W(110) (clean surface), reaction Mo(CO)6 → Mo(CO)5* + CO* at a full inhibitor layer of butanal (bound by butanal → C4H7O* + ½ H2; 4.0 per nm²), 1.48 nm² supercell by optB88-vdW//r2SCAN+rVV10 (remark: not checked against measurements; from a constrained structure, not a true saddle; the inhibitors move aside, over an unknown barrier) -> transition-state energy referenced to the reactants at infinite separation 0.86 eV, E_TS − E_IS, with the adsorbed state as initial state (IS) 1.39 eV, shift of the transition-state energy by the inhibitor, inhibited less uninhibited surface, each at its best site 5.37 eV